{"formula": "Pb2 Pd2 Y1", "sg": "I4/mmm", "xc": "r2SCAN-L", "E_f [eV atom⁻¹]": -0.31}
{"formula": "Fe5 Mn2 Ni1", "sg": "P4mm", "xc": "HSE06 hybrid DFT", "remark": "doubtful: it includes the strain energy of another functional's geometry", "E_f [eV atom⁻¹]": 0.28}
{"formula": "Sc4IrCoPt2", "sg": "R-3m", "xc": "vdW-DF2", "remark": "doubtful: it includes the strain energy of another functional's geometry", "E_f [eV atom⁻¹]": -0.98}
{"formula": "LiTePSe", "sg": "R3m", "xc": "DFT-LDA", "remark": "doubtful: it includes the strain energy of another functional's geometry", "E_f [eV atom⁻¹]": -0.22}
{"formula": "Bi2 Cl8 S2 Zn3", "sg": "C2/m", "xc": "r2SCAN+D3(BJ)", "E_f [eV atom⁻¹]": -1.08}
{"formula": "Hg1 Pb3 S1 Se3", "sg": "Cm", "xc": "DFT (PBEsol)", "E_f [eV atom⁻¹]": -0.42}
{"formula": "Be2 Cd3 Se2 Te3", "sg": "R3m", "xc": "r2SCAN meta-GGA", "E_f [eV atom⁻¹]": -0.50}
{"formula": "Co4Pt5In", "sg": "P4/mmm", "xc": "DFT-LDA", "E_f [eV atom⁻¹]": -0.06}
{"formula": "RbLiWO4", "sg": "P63", "xc": "DFT (PBEsol)", "E_f [eV atom⁻¹]": -2.26}
{"formula": "Cr1 Rh6 Sn1", "sg": "P4/mmm", "xc": "HSE06 hybrid DFT", "remark": "doubtful: it includes the strain energy of another functional's geometry", "E_f [eV atom⁻¹]": -0.28}
{"formula": "Ag7 Al1", "sg": "Fmmm", "xc": "optB88-vdW", "remark": "doubtful: it includes the strain energy of another functional's geometry", "E_f [eV atom⁻¹]": -0.03}
{"formula": "Ga2 P1 Sb1", "sg": "Pmc21", "xc": "r2SCAN meta-GGA", "E_f [eV atom⁻¹]": -0.31}
{"formula": "C4H6O2Se2", "sg": "P-1", "xc": "r2SCAN+D3(BJ)", "E_f [eV atom⁻¹]": -0.37}
{"formula": "As2 Np1", "sg": "Cmce", "xc": "DFT (PBEsol)", "E_f [eV atom⁻¹]": -0.42}
{"formula": "Au1 Ge1 In2 Sr1", "sg": "I4mm", "xc": "r2SCAN meta-GGA", "E_f [eV atom⁻¹]": -0.56}
{"formula": "C1 Nb2 Se2", "sg": "R-3m", "case": "starting from the C2/m structure", "xc": "r2SCAN+D3(BJ)", "E_f [eV atom⁻¹]": -0.93}
{"formula": "La1 Ni1 Si1 Sn1", "sg": "Cmcm", "xc": "r2SCAN meta-GGA", "E_f [eV atom⁻¹]": -0.77}
{"formula": "CaCo2As2", "sg": "I4/mmm", "xc": "DFT (PBEsol)", "E_f [eV atom⁻¹]": -0.65}
{"formula": "Ba1 Hf1 N2 O8", "sg": "P-3m1", "xc": "AM05", "remark": "doubtful: it includes the strain energy of another functional's geometry", "E_f [eV atom⁻¹]": -1.51}
{"formula": "Ga3 Ti5", "sg": "Cmmm", "xc": "DFT (PBEsol)", "E_f [eV atom⁻¹]": -0.43}
{"formula": "As2 Ni1 Ta6", "sg": "P-62m", "xc": "vdW-DF2", "remark": "doubtful: it includes the strain energy of another functional's geometry", "E_f [eV atom⁻¹]": 0.03}
{"formula": "Ba2 Ca2 Cd1 Zn1", "sg": "Amm2", "xc": "r2SCAN meta-GGA", "E_f [eV atom⁻¹]": -0.17}
{"formula": "Hf4 Mn1", "sg": "I4/m", "xc": "MACE-MPA-0 (machine-learned potential)", "E_f [eV atom⁻¹]": -0.05}
{"formula": "C5FeS5", "sg": "C2/c", "xc": "rVV10", "E_f [eV atom⁻¹]": 0.51}
{"formula": "Ba2CdGa7", "sg": "P-4m2", "xc": "r2SCAN meta-GGA", "E_f [eV atom⁻¹]": -0.48}
{"formula": "As2 B1 Ga2 P1", "sg": "Imm2", "xc": "DFT (PBEsol)", "E_f [eV atom⁻¹]": -0.15}
{"formula": "Cd4SSe2Te", "sg": "I-42m", "xc": "DFT-LDA", "E_f [eV atom⁻¹]": -0.52}
{"formula": "In1 Sc1 Te2", "sg": "R-3m", "xc": "DFT (PBEsol)", "E_f [eV atom⁻¹]": -0.84}
{"formula": "Ni1 Pd2 Sb4", "sg": "R-3m", "xc": "r2SCAN+rVV10", "E_f [eV atom⁻¹]": -0.22}
{"formula": "Au2 Bi1 Sn1", "sg": "P3m1", "xc": "r2SCAN meta-GGA", "E_f [eV atom⁻¹]": -0.06}
{"formula": "delta-Al3Ni2", "experiment": "formation enthalpy = -283 kJ/mol (δ, 298 K)", "xc": "HSE06 hybrid DFT", "remark": "doubtful: it includes the strain energy of another functional's geometry", "E_f [eV atom⁻¹]": -0.69}
{"formula": "Hg4SSe2Te", "sg": "P2/m", "xc": "r2SCAN meta-GGA", "E_f [eV atom⁻¹]": -0.07}